DFT results

HfTiN2O (I4mm), V substituting for Ti, 1 in 5 / DD-r2SCANH (remark: doubtful) / theoretical widest gap near the Fermi level: 1.881 eV
Zn6Y2Ge3 (P31m, #157), neutral germanium vacancy, 33-atom supercell, elemental reference states / r2SCAN / formation energy: 1.5 eV